DFT results

At the r²SCAN level, Hf4CoBi2(110) (I4/mcm, #140) (no spin) shows a surface energy per unit area of 0.82 J/m^2. According to r²SCAN, strontium scandate(100) (Pnma, #62) has a surface energy per unit area of 1.35 J/m^2. At the r²SCAN level, Ti6C2N(110) (C2/m, #12) shows a surface energy per unit area of 2.47 J/m^2. According to r²SCAN, U2Ru5In(201) (Pbam, #55) has a surface energy per unit area of 1.55 J/m^2.